Simulation summary

Compound; Space group; Method; Average volume per atom [Å³ per atom]
Hf2VW3; R-3m; DFT-PBE; 18